Q: What does r²SCAN give for LiTlZrF6 in P-31c?
A: The hole eff. mass (ab plane) is 3.0 m₀ and the mh* (∥ c) is 1.0 m₀.

Task: estimate the r2SCAN+rVV10 result for monoclinic Tl₂SrUSe₄ in P2/m.
Answer: mh* along b 0.78 m₀ and hole effective mass along the a axis 9.0 m₀

Task: estimate the r2SCAN+rVV10 result for monoclinic Sn₃Te₂Cl₂ in C2/m.
Answer: hole effective mass along a direction 29° from [101] 0.077 m₀, mh* along b 0.90 m₀ and hole effective mass along a direction 17° from [10−1] 1.0 m₀

Task: estimate the r2SCAN+rVV10 result for CsKPuCl6 in P-31c.
Answer: hole eff. mass (ab plane) 24 m₀ and mh* (∥ c) 19 m₀